Task: estimate the r2SCAN result for orthorhombic LaCuGa<sub>3</sub> (Fmm2).
Answer: density of states within about 0.4 eV of the Fermi energy 0.305 states/eV per atom

Q: What does TM give for orthorhombic Mg<sub>2</sub>Al<sub>3</sub>In<sub>3</sub> (C222)?
A: The density of states within about 0.4 eV of the Fermi energy is 0.396 states/eV per atom and the alloy formation enthalpy from the I4/mmm parent compounds MgIn<sub>3</sub> and MgAl<sub>3</sub> is 67.22 meV/atom.

Q: What does BEEF-vdW give for La3YSc2Se3S3 (Cm)?
A: The density of states within about 0.4 eV of the Fermi energy is 0.570 states/eV per atom.

Task: estimate the PBEsol result for monoclinic YLu<sub>3</sub>Sb<sub>2</sub>Te<sub>2</sub> (Cm).
Answer: density of states within about 0.4 eV of the Fermi energy 0.386 states/eV per atom, Voigt–Reuss–Hill shear modulus 37.14 GPa, Hill-averaged Young's modulus 94.27 GPa, maximum phonon frequency at Γ (simulation cell) 174.6 cm⁻¹, alloy formation enthalpy from the R-3m parent compounds Y<sub>2</sub>SbTe and Lu<sub>2</sub>SbTe -0.340 meV/atom and Hill-averaged Poisson ratio 0.269

Task: estimate the r2SCAN result for TaTi2Co9 (P-3m1).
Answer: density of states within about 0.4 eV of the Fermi energy 1.049 states/eV per atom and maximum phonon frequency at Γ (simulation cell) 303.2 cm⁻¹

Q: What does HSE06 give for tetragonal ZrMo<sub>5</sub>C<sub>6</sub> (P4/mmm)?
A: The density of states within about 0.4 eV of the Fermi energy is 0.459 states/eV per atom.

Q: What does r2SCAN give for La3Y3Zn3Mg2Al (Imm2)?
A: The density of states within about 0.4 eV of the Fermi energy is 0.866 states/eV per atom.

Q: What does PBEsol give for ScAl2 (P63/mmc)?
A: The density of states within about 0.4 eV of the Fermi energy is 0.602 states/eV per atom.

Q: What does r2SCAN give for cubic PtGaGe (F-43m) (remark: doubtful)?
A: The density of states within about 0.4 eV of the Fermi energy is 0.336 states/eV per atom.

Q: What does r2SCAN give for orthorhombic HfRu<sub>2</sub>In (Immm)?
A: The density of states within about 0.4 eV of the Fermi energy is 0.907 states/eV per atom.

Task: estimate the PBEsol result for orthorhombic V<sub>2</sub>CrMoPt<sub>8</sub> (Fmmm) (remark: not the ground state).
Answer: density of states within about 0.4 eV of the Fermi energy 0.726 states/eV per atom, spin polarization P close to the Fermi level 10.47 %, Voigt–Reuss–Hill shear modulus 138.7 GPa, Hill-averaged Young's modulus 356.9 GPa, maximum phonon frequency at Γ (simulation cell) 239.0 cm⁻¹ and highest spin magnetic moment among all atomic sites 1.526 μ_B

Task: estimate the HSE12 result for monoclinic LaNi (C2/m).
Answer: density of states within about 0.4 eV of the Fermi energy 0.732 states/eV per atom and maximum phonon frequency at Γ (simulation cell) 241.2 cm⁻¹